Simulation summary

| crystal | method | remark | thermochemical threshold energy at 0 K [eV] |
|---|---|---|---|
| the gas-phase dissociative ionization e⁻ + Al(tBu) → Al + tBu⁺ + 2 e⁻ | r2SCAN-D4//ωB97X-D3(BJ) | not checked against measurements | 8.92 |